We ran B2GP-PLYP-D3(BJ)//ωB97X-D3(BJ) on gaseous Pd(MeCp)(allyl) (name: (allyl)(methylcyclopentadienyl)palladium) (remark: not checked against measurements) and found that its vertical ionization energy is 7.00 eV, its adiabatic ionization energy is 6.67 eV, its adiabatic electron affinity (the anion is rearranged) is 0.25 eV and its anion vertical detachment energy (the anion is rearranged) is 0.81 eV.
We ran CCSD(T)//ωB97X-D3(BJ) on gaseous TaCl5(AsH3) (name: (arsine)pentachlorotantalum) (remark: not checked against measurements) and found that its vertical ionization energy is 10.45 eV, its vertical electron affinity is 2.09 eV, its adiabatic electron affinity is 2.44 eV and its anion vertical detachment energy is 2.73 eV.
We ran r2SCAN-D4//ωB97X-D3(BJ) on gaseous CrO2(NEtMe)2 (name: bis(ethylmethylamido)dioxochromium) (remark: not checked against measurements; the double hybrid and the other functionals disagree) and found that its vertical ionization energy is 7.53 eV, its adiabatic ionization energy is 7.23 eV, its vertical electron affinity is 0.61 eV, its adiabatic electron affinity is 1.60 eV and its anion vertical detachment energy is 1.96 eV.
We ran CCSD(T)//ωB97X-D3(BJ) on gaseous GeH3(OtBu) (name: (tert-butoxy)germane) (remark: not checked against measurements) and found that its vertical ionization energy is 9.78 eV and its adiabatic ionization energy is 9.23 eV.
When gaseous Ta(NtBu)Cl (name: (tert-butylimido)chlorotantalum) is calculated with CCSD(T)//ωB97X-D3(BJ) (remark: not checked against measurements), the vertical ionization energy is 7.10 eV, the adiabatic ionization energy is 6.91 eV, the vertical electron affinity is 1.40 eV, the adiabatic electron affinity is 1.78 eV and the anion vertical detachment energy is 2.02 eV.
We ran r2SCAN-D4//ωB97X-D3(BJ) on gaseous Al(OH)(Me-amd)2 (name: bis(N,N'-dimethylacetamidinato)(hydroxo)aluminium) (remark: not checked against measurements) and found that its vertical ionization energy is 6.90 eV and its adiabatic ionization energy is 6.83 eV.
When gaseous As(NHMe)3 (name: tris(methylamino)arsine) is calculated with r2SCAN-D4//ωB97X-D3(BJ) (remark: not checked against measurements), the vertical ionization energy is 7.66 eV and the adiabatic ionization energy is 7.26 eV.
We ran r2SCAN-D4//ωB97X-D3(BJ) on gaseous Mg(tBu)2 (name: bis(tert-butyl)magnesium) (remark: not checked against measurements) and found that its vertical ionization energy is 6.80 eV, its adiabatic ionization energy is 6.44 eV, its adiabatic electron affinity is 0.61 eV and its anion vertical detachment energy is 0.93 eV.